At the DD-PBE0 on HSE06 geometries level, the N_i–Sn_Hf pair in monoclinic hafnium(IV) oxide (No. 14) (charge +2, spin 1/2, about C1 symmetry, nucleus: Sn with 6 O at 2.03 to 2.29 Å, part of the defect, 3.3 Å from the atom with the most spin) shows a net spin on the atom (in its Voronoi cell) of 0.004 electrons.
At the rev-vdW-DF2 level, cyclo[CH2CH2CH2CHCH]* → cyclo[CH2CH2CHCHCH]* + H* on Rh(100) (remark: not checked against measurements) shows a reaction energy (each species adsorbed separately) of -0.37 eV.